formula & case & method & remark & ⁶⁷Zn C_Q [MHz] & EFG tensor asymmetry \\
\hline
amorphous InGaZnO4 of low density (5.24 g/cm³) & Zn atom (bonded to 5 O at 1.96 to 2.27 Å), defect-free, quenched sample 1 & r2SCAN & such values missed their lab check; a learned potential made the glass & -10.8 & 0.86 \\